DFT results

Co4 Ga8 La1 in I4/mmm, No. 139 / DFT (r2SCAN) / electrons per atom (filled shells, Ga 4s) 1.0 / band centre from the Fermi level (filled shells, Ga 4s) -6.98 eV / electrons per atom (filled shells, Ga 4p) 2.2 / band centre from the Fermi level (filled shells, Ga 4p) -4.25 eV
Rh2 Sc4 Zn1 in R-3m, No. 166 / DFT (r2SCAN) / energy of formation -0.7 eV per atom
Cu4 Ga1 Sc5 in P4/mmm, No. 123 / DFT (r2SCAN) / permittivity at 633 nm (ε1) -1.8 / permittivity at 633 nm (ε2) 11
LaMoF6 in C2/m / r2SCAN+U / Curie temperature 1.4 K / mean field temperature 1.9 K / Curie Weiss temperature 1.9 K / magnon bandwidth 0.61 meV / spin wave stiffness 1.3 meV Å² / exchange stiffness 0.01 pJ/m
alpha-K2TaF7 / DFT (r2SCAN) / mean Bader basin volume (K) 18.8 Å³ / mean Bader basin volume (Ta) 8.6 Å³ / mean Bader basin volume (F) 15.3 Å³
Mn2 Ru3 V1 in P4/mmm, No. 123 / DFT (r2SCAN) / states at the Fermi level per eV per atom of its element (V 3d) 0.36 / states at the Fermi level per eV per atom of its element (Mn 3d) 0.22 / states at the Fermi level per eV per atom of its element (Ru 4d) 0.37
Cu1 In1 Ni1 Pt1 in F-43m, No. 216 / DFT (r2SCAN) / mean Bader charge (Ni) 0.02 e / mean Bader charge (Pt) -0.85 e / mean Bader charge (Cu) 0.14 e / mean Bader charge (In) 0.69 e
Bi2 La2 Se1 Te1 in P4mm, No. 99 / r2SCAN+rVV10 / mean Bader basin volume (La) 23.0 Å³ / mean Bader basin volume (Bi) 33.4 Å³ / mean Bader basin volume (Te) 38.6 Å³ / mean Bader basin volume (Se) 34.8 Å³
Au4 La1 Sn12 in Im-3, No. 204 / DFT (r2SCAN) / electrons per atom (filled shells, Sn 5s) 1.5 / band centre from the Fermi level (filled shells, Sn 5s) -7.24 eV / electrons per atom (filled shells, Sn 5p) 2.6 / band centre from the Fermi level (filled shells, Sn 5p) -3.03 eV
Ge1 I2 Nd1 Pr1 in P3m1, No. 156 / r2SCAN+rVV10 / distance to the next valence band 0.00 eV
C22H40N10O8 in P-1, No. 2 / hybrid DFT (HSE06) / calculated band gap 4.9 eV
Hf1 In2 in Cmmm, No. 65 / DFT (r2SCAN) / absorption of a small sphere in water (400 to 700 nm) 11 μm²/μm³ / absorption of a small sphere in water (700 to 1350 nm) 4.4 μm²/μm³